formula	symmetry	system	functional	formation energy per atom [eV atom⁻¹]	expt.
hexagonal CuS	-	no spin	r²SCAN	-0.29	CuS (covellite, P63/mmc): formation enthalpy = -53.1 kJ/mol (298.15 K)
Mg<sub>2</sub>AgAl	Cmcm, No. 63	-	r²SCAN	-0.12	-
ScInS<sub>3</sub>	Cmc2<sub>1</sub>, No. 36	-	rev-vdW-DF2	-1.27	-
ScGeTe<sub>3</sub>	P-31m, No. 162	-	r²SCAN+rVV10	-0.77	-
CeB<sub>2</sub>C<sub>2</sub>	P4/mbm, No. 127	-	GGA-PBEsol	-0.44	-
Ag16Zn8CrSn7Te8S24	Cm	-	r²SCAN+rVV10	-0.39	-
Bi<sub>4</sub>Te<sub>3</sub>S<sub>3</sub>	R3m, No. 160	-	r²SCAN+rVV10	-0.35	-
Hf36SnSi17C18	P-6m2	-	GGA-PBEsol	-0.85	-
Li<sub>2</sub>ReBr<sub>6</sub>	R-3, No. 148	-	r²SCAN+rVV10	-1.03	-
Co<sub>4</sub>Al<sub>20</sub>O	P-42m, No. 111	no spin	r²SCAN	-0.39	-
triclinic NaGaTe₂ (sodium gallium telluride)	#1	spin-restricted	r²SCAN	-0.66	-
2H-TaSe<sub>2</sub>	-	-	r²SCAN+D4	-0.94	-
LiNiBi2	P-3m1	-	r²SCAN	-0.20	-
Ag8Ga7AlTe8S8	P1	-	HSEsol	-0.50	-
Sm<sub>3</sub>ThN<sub>4</sub>	Cmmm, No. 65	-	r²SCAN	-1.78	-
Rb3BiSe3	P213	-	r²SCAN+rVV10	-1.12	-
Ti2Ni3Si	P63/mmc	-	GGA-PBEsol	-0.67	-
CuMn<sub>2</sub>O<sub>6</sub>	P-31m, No. 162	-	r²SCAN+U	-1.25	-
W<sub>15</sub>FeB<sub>16</sub>	C2, No. 5	-	r²SCAN	-0.35	-
Lu<sub>16</sub>Cu<sub>15</sub>MnO<sub>48</sub>	P1, No. 1	-	r²SCAN+U	-2.30	-
SrCo<sub>2</sub>Al<sub>9</sub>	P6/mmm, No. 191	-	r²SCAN	-0.40	-
GaGeSe	R-3m, No. 166	-	r²SCAN+rVV10	-0.44	-
Ag2HgSnTeSe3	Cm	-	r²SCAN	-0.26	-
Nb14S5	Pnma	-	r²SCAN+rVV10	-0.68	-
Sr8Hf7VN16	C2/m	-	GGA-PBEsol	-1.40	-
Sr<sub>3</sub>MgSn<sub>3</sub>	Pmmn, No. 59	-	r²SCAN	-0.73	-
Na<sub>2</sub>CdSe<sub>2</sub>	Ibam, No. 72	-	r²SCAN+rVV10	-1.04	-
Zr<sub>6</sub>FeBi<sub>2</sub>	P-62m, No. 189	-	DFT-LDA	-0.38	-
intermetallic Ga₇AlBi₈	#216	-	GGA-PBEsol	0.06	-
UNiIr	Imma, No. 74	-	r²SCAN	-0.53	-
Ag<sub>8</sub>Al<sub>7</sub>BO<sub>16</sub>	P1, No. 1	-	r²SCANh	-2.06	-
NaNiAsO<sub>4</sub>	R-3, No. 148	-	r²SCAN	-1.55	-